DFT results

W2Ir3Ru3 (P-3m1), on the lattice of Nb2Ir3Ru3
functional: HSE12s+SOC
calculated band gap: 0.0 eV

C24H56BiI9N4 (P-1), uniaxially strained by -1.5% along [010]
functional: PBEsol
energy relative to the unstrained cell: 0.028 meV/atom
uniaxial stress, positive in tension: -0.113 GPa

antipolar orthorhombic zirconia, biaxial ε∥ = -1.6%, (001) plane
functional: r2SCAN
remark: doubtful
electron effective mass: 1.38 electron masses

Bi3La6PSe2 (C2/m)
functional: BEEF-vdW
density of states within about 0.4 eV of the Fermi level: 0.482 states/eV per atom